Calculated properties

(001) Fe2AgS3 surface (P21/c, No. 14), 10.6 Å thick layer by GGA-PBEsol (remark: doubtful) => surface energy 0.52 J/m²
hexagonal cadmium telluride, sulfur at the tellurium position, 1 out of 18 by vdW-DF3-opt1 => substitution energy -0.48 eV